DFT results

Crystal & Theory & Mean Mn spin moment together with the spin it induces in its surroundings [Bohr magnetons] \\
\hline
ramsdellite manganese dioxide & r2SCAN & 2.9 \\